First-principles data

Y₄CoGa₁₂ (Im3̄m, No. 229) / r²SCAN / mean atomic volume 18 Å3/atom
UZrN₂ (R3̄m, No. 166) / r2SCAN+rVV10 / mean atomic volume 13 Å3/atom
Ba₂Ca₂Bi₃ (C2/m, No. 12) / r2SCAN+rVV10 / mean atomic volume 40 Å3/atom
Zr₈ON₂ (C2/m, No. 12) / r2SCAN+rVV10 / mean atomic volume 17 Å3/atom
Sc3ZrO (Cm) / r²SCAN / mean atomic volume 19 Å3/atom
CsTi₂OSe₂ (P4/mmm, No. 123) / r²SCAN / mean atomic volume 22 Å3/atom
CuNiSe₂ (P1̄, No. 2) / r²SCAN / mean atomic volume 18 Å3/atom
Y4GeSe3 (I4/mmm) / PBEsol / mean atomic volume 23 Å3/atom